First-principles data

Task: estimate the DFT-r2SCAN result for an O atom (bonded to 2 Ga and 1 Zn; 2.71 Å from the defect) at interstitial H (charge -1; as H on metal; nearest metals Zn at 1.6 Å, Ga at 1.8 Å, Zn at 2.4 Å, Ga at 3.0 Å and Zn at 3.1 Å) in amorphous Ga-Zn mixed oxide with a molar Ga-to-Zn ratio of 1:1 (remark: not checked against measurements; a learned potential made the glass; usually not the lowest form at this charge; without the cell's charged background, about 0.2 eV higher per unit of positive charge; with the core hole its sign may differ).
Answer: initial-state O 1s binding-energy shift (relative to its element's mean in the defect-free film) -0.47 eV and initial-state O 1s binding-energy shift (relative to the same atom without the defect) -0.34 eV